Calculated properties

crystal, symmetry, case, method, result
Aurivillius-phase Ta₂Bi₂SrO₉, Cmc2₁, B substitutional on Sr (BSr), HSE06, "distance from the B atom to its nearest neighbour, O (charge +1) 1.36 Å; displacement of the B atom from the lattice site (charge +1) 1.61 Å"
ferroelectric LiNbO3, R3c, B on Nb's site, r2SCAN, "distance from the B atom to its nearest neighbour, O (charge +4) 1.38 Å; displacement of the B atom from the lattice site (charge +4) 1.49 Å; distance from the B atom to its nearest neighbour, O (charge +3) 1.38 Å; displacement of the B atom from the lattice site (charge +3) 1.49 Å; distance from the B atom to its nearest neighbour, O (charge -2) 1.40 Å; displacement of the B atom from the lattice site (charge -2) 0.98 Å"
ordered Mg₀.₅Zn₀.₅O, Pmc2₁, "interstitial B atom (Bᵢ), alloy with an ordered atomic arrangement", DD-RSH-CAM, "distance from the B atom to its nearest neighbour, O (charge +3) 1.37 Å; distance from the B atom to its nearest neighbour, O (charge +1) 1.34 Å; distance from the B atom to its nearest neighbour, O (charge 0) 1.28 Å"